First-principles data

## InNa5O4 in P2/m
SevenNet-l3i5 (machine-learned potential) results
cell volume per atom: 13.6 Å^3/atom